Calculated properties

With a mean-field microkinetic model on rev-vdW-DF2 (worse than guessing on published processes), we obtain for two-step (AB) thermal ALD of W on single-crystal W(110), A = WCl5, B = NH3 (doses: 10 Pa for 2 s then 100 Pa for 10 s, with 5 s purges) (remark: this model missed its lab check; saturation is unsure, as dense layers rebuild the surface; no growth of W, with solid WCl3 favoured; that may be false, as this functional puts deposition too far uphill) a net per-cycle W growth at 200 °C of 0.00 atoms/nm².